Computed values

Ga3In2As5 (C2, #5) by PET-MAD-S 1.6+D3(BJ) (machine-learned potential) -> bulk elastic modulus 61 GPa
ZrHfBaCaO6 (Pm, #6), +2% uniaxial strain along [100] by DFT (r2SCAN) (remark: doubtful) -> m_h* (harmonic average over directions) 2.061 m_0
VNb2ScB4 (P1, #1), P1 order with 59% unlike pairs by SevenNet-0 (machine-learned potential) -> transverse elastic wave velocity in the polycrystal 3.637 km/s, elastic-constant Debye temperature T_D 541.1 K
AlGaSc2O6 (Cm, #8) by DFT-LDA -> formation energy per atom -3.30 eV/atom